Simulation summary

r2SCAN gives CrVHf (Imma) a V/N of 16.0 Å³ per atom.